Simulation summary

isolated neutral Ne–Mg atom pair, lowest electronic state found, positive if the Mg end is positive | scalar-relativistic r²SCAN | permanent dipole moment (PDM) at R = 2.4 Å: -1.37 D | permanent dipole moment (PDM) at R = 2.6 Å: -1.00 D | permanent dipole moment (PDM) at R = 2.8 Å: -0.71 D | permanent dipole moment (PDM) at R = 3 Å: -0.48 D | permanent dipole moment (PDM) at R = 3.25 Å: -0.29 D